Computed values

With r2SCAN+SOC, we obtain for Ta5Ag3 (Cmm2) a DOS near EF (about ±0.2 eV) of 0.851 states/eV per atom.
Calculations on Sn6Si3C (I-4m2) (at 1 GPa) with DFT (r2SCAN) (remark: doubtful) yield a DOS near EF (about ±0.2 eV) of 0.170 states/eV per atom.
With LAK, we obtain for ZrAu2Al (P63/mmc) (-2.4% biaxial strain in the (0001) plane, other dimensions held) a DOS near EF (about ±0.2 eV) of 0.503 states/eV per atom.
Calculations on In3S4 (C2/m) (on the lattice of Bi3S4) with r2SCAN+rVV10 yield a DOS near EF (about ±0.2 eV) of 0.169 states/eV per atom.
With r2SCAN+SOC, we obtain for ZnPtLa2Mg4 (Amm2) a DOS near EF (about ±0.2 eV) of 0.576 states/eV per atom.
Calculations on CuAlCo5 (I4mm) (+1.6% biaxial strain in the (001) plane, other dimensions held) with DFT (r2SCAN) yield a DOS near EF (about ±0.2 eV) of 0.607 states/eV per atom, a spin polarization near the Fermi level of -54.50 % and a maximum local spin moment of 1.935 μ_B.
Calculations on Al3Ru (P63/mmc) (+2% biaxial strain in the (11-20) plane) with hybrid DFT (HSE06) yield a DOS near EF (about ±0.2 eV) of 0.204 states/eV per atom.
With DFT (r2SCAN), we obtain for Ni5Pd (C2/m) a DOS near EF (about ±0.2 eV) of 1.233 states/eV per atom, a spin polarization near the Fermi level of -77.20 % and a maximum local spin moment of 0.781 μ_B.
Calculations on ErPdBi (F-43m) with PBEsol+SOC yield a DOS near EF (about ±0.2 eV) of 2.570 states/eV per atom, a maximum local spin moment of 2.422 μ_B and a maximum absolute local orbital moment of 3.345 μ_B.
Calculations on NiCo3Ta2Si4 (C222) with WC yield a DOS near EF (about ±0.2 eV) of 0.619 states/eV per atom.
With DFT (PBEsol), we obtain for Fe5Co3NiPd (Cm) (+1.5% uniaxial strain along [010], other dimensions held) a DOS near EF (about ±0.2 eV) of 0.833 states/eV per atom, a spin polarization near the Fermi level of -63.25 %, a maximum local spin moment of 2.793 μ_B and a uniaxial stress σ (positive in tension) of 5.027 GPa.
Calculations on Sc3Sn (Pm-3m) with WC yield a DOS near EF (about ±0.2 eV) of 1.948 states/eV per atom, a Fermi-surface average of vF of 1.968 10⁵ m/s, a Voigt–Reuss–Hill shear modulus of 33.33 GPa, a modulus of elasticity (Hill average) of 86.30 GPa, a single-crystal elastic constant C11 of 99.17 GPa and a single-crystal elastic constant C12 of 55.53 GPa.
With hybrid DFT (HSE06), we obtain for LaPdCuZn (R3m) a DOS near EF (about ±0.2 eV) of 0.471 states/eV per atom and a Fermi-surface average of vF of 6.001 10⁵ m/s.
With DFT (r2SCAN), we obtain for Ga4InLi2 (C2/m) a DOS near EF (about ±0.2 eV) of 0.347 states/eV per atom.
Calculations on CuCo2Ti3 (P4/mmm) with hybrid DFT (HSE06) yield a DOS near EF (about ±0.2 eV) of 0.738 states/eV per atom, a single-crystal elastic constant C11 of 105.3 GPa, a single-crystal elastic constant C12 of 309.3 GPa, a single-crystal elastic constant C13 of 135.8 GPa, a single-crystal elastic constant C33 of 237.6 GPa and a single-crystal elastic constant C44 of 52.60 GPa.
Calculations on GaWCl6 (F-43m) with PBEsol+SOC yield a DOS near EF (about ±0.2 eV) of 0.803 states/eV per atom.